DFT results

## YMg4Cu [Pmma]
DFT-r2SCAN results
product of resistivity and electron mean free path along the least favourable axis: 24.3 ×10⁻¹⁶ Ω m²

## nickel oxide Ni$_{3}$O$_{4}$ [C2/m]
r2SCAN+U results
degree of transport spin polarisation: 100 %

## Ca3FeN3 [Cmcm]
DFT-r2SCAN results
DOS effective mass m$_{d}$* of the conduction band: 7.6 m₀
effective DOS N$_{c}$ (T = 300 K): 5.3e+20 cm⁻³
energy offset of the next same-spin conduction band: 0.00 eV
effective mass (holes): 1.7 m₀
hole DOS effective mass: 3.2 m₀
effective density of states for holes at room temperature: 1.5e+20 cm⁻³

## LaYAuSi3 [Fmmm]
DFT-r2SCAN results
average partial charge on lanthanum by Bader partitioning: 1.44 e
average partial charge on yttrium by Bader partitioning: 1.74 e
average partial charge on gold by Bader partitioning: -1.77 e
average partial charge on silicon by Bader partitioning: -0.47 e